Formula	Space group	Case	Theory	Remark	⁹¹Zr isotropic hyperfine coupling constant [MHz]
monoclinic ZrO2	-	Ca_Zr–Ti_Zr center, charge -1, spin 1/2, about C1 symmetry, nucleus: Zr with 7 O at 1.99 to 2.35 Å, 2.19 Å from the atom with the most spin	r2SCAN on HSE06 geometries	this charge is never the stable one; the isotropic part is numerically unsure by about 3 MHz; the isotropic part lacks core polarization; in a test radical the isotropic part was over 25% off the all-electron value	10.9
HfZrO4	Pc	La_Zr–Sr_Hf center, polar orthorhombic phase, Hf and Zr in alternate (001) planes, charge 0, spin 1/2, about C1 symmetry, nucleus: Zr with 8 O at 2.03 to 2.59 Å, 2.2 Å from the atom with the most spin	DFT-HSE06	the defect's images may have set the spin's place; the isotropic part is numerically unsure by about 3 MHz; the isotropic part lacks core polarization	12.7